Simulation summary

We ran HISS on an O vacancy near the interface of monoclinic-phase HfO2(001) on an amorphous SiO2 layer (5.9 Å into the monoclinic HfO2 from interface 1) (remark: one site in one model; shallow levels aren't counted) and found that its lowest-energy charge state with the Fermi level at the valence-band maximum of monoclinic HfO2 is 2 e and its lowest-energy charge state with EF at the CBM of monoclinic HfO2 is -2 e.